Computed values

## the gas-phase dissociative electron attachment e⁻ + AlHMeCl → AlHCl + CH3⁻
r2SCAN-D4//ωB97X-D3(BJ) results
remark: not checked against measurements
E_th (thermochemical, 0 K): 3.38 eV

## gas-phase electron–CCl3I collision process yielding the CCl2I⁺ fragment ion, a neutral Cl atom and 2 free electrons
r2SCAN-D4//ωB97X-D3(BJ) results
E_th (thermochemical, 0 K): 10.47 eV

## gas-phase ion-pair formation e⁻ + GaMe2Cl → GaMe2⁺ + Cl⁻ + e⁻
r2SCAN-D4//ωB97X-D3(BJ) results
remark: not checked against measurements
E_th (thermochemical, 0 K): 7.12 eV

## the gas-phase dissociative electron attachment e⁻ + SiH(CF3) → Si(CF3) + H⁻
CCSD(T)//ωB97X-D3(BJ) results
remark: not checked against measurements
E_th (thermochemical, 0 K): 2.55 eV

## gas-phase electron–LaFCl2 collision process yielding the LaFCl⁺ fragment ion, a neutral Cl atom and 2 free electrons
ωB97M-V//ωB97X-D3(BJ) results
remark: not checked against measurements
E_th (thermochemical, 0 K): 11.12 eV

## process ClO2(g) + e⁻ → ClO(g) + O⁺(g) + 2e⁻
B2GP-PLYP-D3(BJ)//ωB97X-D3(BJ) results
remark: not checked against measurements
E_th (thermochemical, 0 K): 16.13 eV

## process AlCl3(CO)(g) + e⁻ → AlCl2(CO)(g) + Cl⁺(g) + 2e⁻
B2GP-PLYP-D3(BJ)//ωB97X-D3(BJ) results
remark: not checked against measurements
E_th (thermochemical, 0 K): 17.92 eV

## gas-phase dissociative ionization e⁻ + AlMe2(OAc) → AlMe2⁺ + OAc + 2 e⁻
ωB97M-V//ωB97X-D3(BJ) results
remark: not checked against measurements
E_th (thermochemical, 0 K): 12.15 eV

## dissociative ionization of gaseous CoOI2 by electron impact to give rearranged CoOI⁺, neutral I and 2 outgoing electrons
CCSD(T)//ωB97X-D3(BJ) results
remark: not checked against measurements; includes a large, rough spin-orbit shift; a ground state's spin is unsure
E_th (thermochemical, 0 K): 10.13 eV

## the gas-phase dissociative ionization e⁻ + ZnMeCl → ZnMe + Cl⁺ + 2 e⁻
PBE0-D3(BJ)//ωB97X-D3(BJ) results
remark: not checked against measurements
E_th (thermochemical, 0 K): 17.59 eV

## reaction NbF5(OH2)(g) + e⁻ → NbF4(OH2)(g) + F⁻(g)
B2GP-PLYP-D3(BJ)//ωB97X-D3(BJ) results
remark: not checked against measurements
E_th (thermochemical, 0 K): 2.04 eV

## gas-phase dissociative ionization e⁻ + SnF4(OMe2) → SnF3(OMe2) + F⁺ + 2 e⁻
B2GP-PLYP-D3(BJ)//ωB97X-D3(BJ) results
remark: not checked against measurements
E_th (thermochemical, 0 K): 22.10 eV